Pd5InAs (space group P4/mmm, No. 123), r2SCAN structure by DFT (PBEsol) => G/A (ballistic) across (001) 0.265 ×10¹⁵ S/m², G/A (ballistic) across (100) 0.197 ×10¹⁵ S/m², G/A (ballistic) across (110) 0.209 ×10¹⁵ S/m², G/A (ballistic) across (101) 0.218 ×10¹⁵ S/m², G/A (ballistic) across (111) 0.215 ×10¹⁵ S/m²
Ir3Sn7 (space group Im-3m, No. 229), r2SCAN structure by DFT (PBEsol) => G/A (ballistic) across (001) 0.0879 ×10¹⁵ S/m², G/A (ballistic) across (110) 0.0844 ×10¹⁵ S/m², G/A (ballistic) across (111) 0.0851 ×10¹⁵ S/m²
Ni2Zn3Si (space group Fd-3m, No. 227), r2SCAN structure by DFT (PBEsol) => G/A (ballistic) across (001) 0.581 ×10¹⁵ S/m², G/A (ballistic) across (110) 0.592 ×10¹⁵ S/m², G/A (ballistic) across (111) 0.583 ×10¹⁵ S/m²
CaCdGe (space group P-62m, No. 189), r2SCAN structure by LAK (remark: its Fermi surface is small, so slight doping could change this greatly) => G/A (ballistic) across (0001) 0.0129 ×10¹⁵ S/m², G/A (ballistic) across (10-10) 0.0106 ×10¹⁵ S/m², G/A (ballistic) across (11-20) 0.0105 ×10¹⁵ S/m², G/A (ballistic) across (10-11) 0.0126 ×10¹⁵ S/m²
LuZn2 (space group Imma, No. 74), r2SCAN structure, axes a < b < c by DFT (r2SCAN) => G/A (ballistic) across (001) 0.450 ×10¹⁵ S/m², G/A (ballistic) across (100) 0.591 ×10¹⁵ S/m², G/A (ballistic) across (010) 0.531 ×10¹⁵ S/m², G/A (ballistic) across (110) 0.590 ×10¹⁵ S/m², G/A (ballistic) across (101) 0.572 ×10¹⁵ S/m², G/A (ballistic) across (011) 0.518 ×10¹⁵ S/m²
Mg2Hg (space group Pnma, No. 62), r2SCAN structure, axes b < a < c by LAK => G/A (ballistic) across (001) 0.606 ×10¹⁵ S/m², G/A (ballistic) across (100) 0.587 ×10¹⁵ S/m², G/A (ballistic) across (010) 0.562 ×10¹⁵ S/m², G/A (ballistic) across (110) 0.608 ×10¹⁵ S/m², G/A (ballistic) across (101) 0.585 ×10¹⁵ S/m², G/A (ballistic) across (011) 0.590 ×10¹⁵ S/m²
Y2Rh3Ge (space group R-3m, No. 166) by RPBE (remark: not checked against measurements) => G/A (ballistic) across (0001) 0.744 ×10¹⁵ S/m², G/A (ballistic) across (10-10) 0.424 ×10¹⁵ S/m², G/A (ballistic) across (11-20) 0.410 ×10¹⁵ S/m², G/A (ballistic) across (10-11) 0.482 ×10¹⁵ S/m², ballistic conductance per area, mean over all planes 0.544 ×10¹⁵ S/m²
LiCu2Ge (space group Fm-3m, No. 225) by DFT (r2SCAN) (remark: not checked against measurements) => G/A (ballistic) across (001) 0.812 ×10¹⁵ S/m², G/A (ballistic) across (110) 0.792 ×10¹⁵ S/m², G/A (ballistic) across (111) 0.808 ×10¹⁵ S/m², ballistic conductance per area, mean over all planes 0.803 ×10¹⁵ S/m²
LuIrSi (space group Pnma, No. 62), r2SCAN structure, axes b < a < c by DFT (PBEsol) => G/A (ballistic) across (111) 0.275 ×10¹⁵ S/m²
AuPb3 (space group I-42m), r2SCAN structure by hybrid DFT (HSE06) => G/A (ballistic) across (001) 0.444 ×10¹⁵ S/m², G/A (ballistic) across (100) 0.320 ×10¹⁵ S/m², G/A (ballistic) across (110) 0.318 ×10¹⁵ S/m², G/A (ballistic) across (101) 0.429 ×10¹⁵ S/m², G/A (ballistic) across (111) 0.414 ×10¹⁵ S/m²
Pt2Si (space group I4/mmm, No. 139) by r2SCAN + spin-orbit coupling (remark: not checked against measurements) => G/A (ballistic) across (001) 0.917 ×10¹⁵ S/m², G/A (ballistic) across (100) 0.477 ×10¹⁵ S/m², G/A (ballistic) across (110) 0.514 ×10¹⁵ S/m², G/A (ballistic) across (101) 0.659 ×10¹⁵ S/m², G/A (ballistic) across (111) 0.595 ×10¹⁵ S/m², ballistic conductance per area, mean over all planes 0.653 ×10¹⁵ S/m²
NbBe12 (space group I4/mmm, No. 139), r2SCAN structure by DFT (PBEsol) => G/A (ballistic) across (001) 0.593 ×10¹⁵ S/m², G/A (ballistic) across (100) 0.398 ×10¹⁵ S/m², G/A (ballistic) across (110) 0.418 ×10¹⁵ S/m², G/A (ballistic) across (101) 0.551 ×10¹⁵ S/m², G/A (ballistic) across (111) 0.524 ×10¹⁵ S/m²
CoBe12 (space group I4/mmm, No. 139), r2SCAN structure by hybrid DFT (HSE06) => G/A (ballistic) across (001) 0.355 ×10¹⁵ S/m², G/A (ballistic) across (100) 0.356 ×10¹⁵ S/m², G/A (ballistic) across (110) 0.344 ×10¹⁵ S/m², G/A (ballistic) across (101) 0.370 ×10¹⁵ S/m², G/A (ballistic) across (111) 0.374 ×10¹⁵ S/m²
CaZnSi (space group P6_3/mmc, No. 194), r2SCAN structure by hybrid DFT (HSE06) (remark: its Fermi surface is small, so slight doping could change this greatly) => G/A (ballistic) across (0001) 0.0405 ×10¹⁵ S/m², G/A (ballistic) across (10-10) 0.0409 ×10¹⁵ S/m², G/A (ballistic) across (11-20) 0.0410 ×10¹⁵ S/m², G/A (ballistic) across (10-11) 0.0416 ×10¹⁵ S/m²
YRh3 (space group P6_3/mmc, No. 194), r2SCAN structure by LAK => G/A (ballistic) across (0001) 0.472 ×10¹⁵ S/m², G/A (ballistic) across (10-10) 0.595 ×10¹⁵ S/m², G/A (ballistic) across (11-20) 0.620 ×10¹⁵ S/m², G/A (ballistic) across (10-11) 0.597 ×10¹⁵ S/m²
LuRuB4 (space group Pbam, No. 55), r2SCAN structure, axes c < a < b by hybrid DFT (HSE06) => G/A (ballistic) across (111) 0.202 ×10¹⁵ S/m²
YRu4Sn6 (space group I-42m), r2SCAN structure by r2SCAN + spin-orbit coupling => G/A (ballistic) across (001) 0.201 ×10¹⁵ S/m², G/A (ballistic) across (100) 0.177 ×10¹⁵ S/m², G/A (ballistic) across (110) 0.171 ×10¹⁵ S/m², G/A (ballistic) across (101) 0.190 ×10¹⁵ S/m², G/A (ballistic) across (111) 0.183 ×10¹⁵ S/m²
BaZn5 (space group Cmcm, No. 63), r2SCAN structure, axes c < b < a by hybrid DFT (HSE06) => G/A (ballistic) across (001) 0.449 ×10¹⁵ S/m², G/A (ballistic) across (100) 0.327 ×10¹⁵ S/m², G/A (ballistic) across (010) 0.378 ×10¹⁵ S/m², G/A (ballistic) across (110) 0.357 ×10¹⁵ S/m², G/A (ballistic) across (101) 0.433 ×10¹⁵ S/m², G/A (ballistic) across (011) 0.431 ×10¹⁵ S/m²
ScPdSi (space group Pnma, No. 62), r2SCAN structure, axes b < a < c by LAK => G/A (ballistic) across (001) 0.290 ×10¹⁵ S/m², G/A (ballistic) across (100) 0.314 ×10¹⁵ S/m², G/A (ballistic) across (010) 0.618 ×10¹⁵ S/m², G/A (ballistic) across (110) 0.542 ×10¹⁵ S/m², G/A (ballistic) across (101) 0.323 ×10¹⁵ S/m², G/A (ballistic) across (011) 0.561 ×10¹⁵ S/m²
CrB-type ZrAl by r2SCAN + spin-orbit coupling (remark: not checked against measurements) => G/A (ballistic) across (111) 0.700 ×10¹⁵ S/m², ballistic conductance per area, mean over all planes 0.575 ×10¹⁵ S/m²
Ca2Ag7 (space group Cmcm), r2SCAN structure, axes b < a < c by hybrid DFT (HSE06) => G/A (ballistic) across (001) 0.487 ×10¹⁵ S/m², G/A (ballistic) across (100) 0.451 ×10¹⁵ S/m², G/A (ballistic) across (010) 0.438 ×10¹⁵ S/m², G/A (ballistic) across (110) 0.442 ×10¹⁵ S/m², G/A (ballistic) across (101) 0.469 ×10¹⁵ S/m², G/A (ballistic) across (011) 0.451 ×10¹⁵ S/m²
YNiGa2 (space group Cmcm, No. 63), r2SCAN structure, axes a < c < b by DFT (PBEsol) => G/A (ballistic) across (111) 0.490 ×10¹⁵ S/m²
SrOs2P2 (space group I4/mmm, No. 139), r2SCAN structure by r2SCAN + spin-orbit coupling => G/A (ballistic) across (001) 0.275 ×10¹⁵ S/m², G/A (ballistic) across (100) 0.431 ×10¹⁵ S/m², G/A (ballistic) across (110) 0.414 ×10¹⁵ S/m², G/A (ballistic) across (101) 0.419 ×10¹⁵ S/m², G/A (ballistic) across (111) 0.407 ×10¹⁵ S/m²
Laves phase KBi2, r2SCAN structure by DFT (r2SCAN) (remark: without dispersion, so weakly bound layers or chains may lie too far apart) => G/A (ballistic) across (001) 0.517 ×10¹⁵ S/m², G/A (ballistic) across (110) 0.525 ×10¹⁵ S/m², G/A (ballistic) across (111) 0.470 ×10¹⁵ S/m²